DFT results

Calculations on Hg$_3$Se$_2$Te (P3m1, trigonal) (using the Cd$_3$Se$_2$Te cell parameters) with LC-ωPBE yield a theoretical minimum direct energy gap of 3.803 eV.

Calculations on WMo$_2$Se$_2$Te$_4$ (P$\bar{6}$m2, hexagonal) (biaxial ε$_∥$ = -4.5%, (0001) plane) with rev-vdW-DF2 yield a theoretical minimum direct energy gap of 0.920 eV.

With hybrid DFT (HSE06), we obtain for YScSe2O6F2 (Pm) a theoretical minimum direct energy gap of 5.329 eV.

Calculations on Na$_2$LiInBr$_2$Cl$_4$ (P1, triclinic) ([100] axis strained uniaxially by +0.8%) with TASK yield a theoretical minimum direct energy gap of 4.882 eV.

Calculations on PbS$_2$ (Pnnm, orthorhombic) (using the PbSe$_2$ cell parameters) with LC-ωPBE yield a theoretical minimum direct energy gap of 6.033 eV.

Calculations on Ca$_2$BiTaO$_6$ (R$\bar{3}$, rhombohedral) with hybrid DFT (HSE06) yield a theoretical minimum direct energy gap of 3.439 eV.

With N12-SX, we obtain for As4S3O (P1) (-1.5% biaxial strain in the (001) plane) a theoretical minimum direct energy gap of 1.562 eV.

Calculations on Mg$_5$ZnO$_6$ (P$\bar{4}$m2, tetragonal) (at p = 1.5 GPa) with DD-r2SCANH yield a theoretical minimum direct energy gap of 5.990 eV.

Calculations on RbAgZnO2 (I4mm) (on the lattice of RbKZnO2) with DFT-LDA (remark: doubtful: the gap is so narrow that the bands may be crossed or inverted) yield a theoretical minimum direct energy gap of 0.132 eV.

With HISS, we obtain for InAl$_4$PAs$_4$ (R3m, rhombohedral) (uniaxially strained by +1.5% along [0001], zero transverse strain) a theoretical minimum direct energy gap of 2.119 eV.

With r2SCAN-L, we obtain for InGaAsP (P-4m2) (+1.5% uniaxial strain along [001]) a theoretical minimum direct energy gap of 0.548 eV.

Calculations on AgGaGeO$_4$ (I$\bar{4}$, tetragonal) with hybrid DFT (HSE06) yield a theoretical minimum direct energy gap of 3.322 eV.

With HSEsol, we obtain for Mo$_2$S$_2$SeTe (Cm, monoclinic) (biaxial ε$_∥$ = -1%, (100) plane) a theoretical minimum direct energy gap of 1.748 eV.

Calculations on Ca$_4$Ga$_6$O$_{13}$ (I$\bar{4}$3m, cubic) (using the Ca$_4$Al$_6$O$_{13}$ cell parameters) with hybrid DFT (HSE06) yield a theoretical minimum direct energy gap of 5.129 eV.

With CAM-B3LYP, we obtain for Cd$_8$SSe$_7$ (P3m1, trigonal) a theoretical minimum direct energy gap of 3.980 eV.

Calculations on SrSn$_2$S$_3$ (P$\bar{3}$m1, trigonal) (using the CaSn$_2$S$_3$ cell parameters) with SCAN yield a theoretical minimum direct energy gap of 0.620 eV.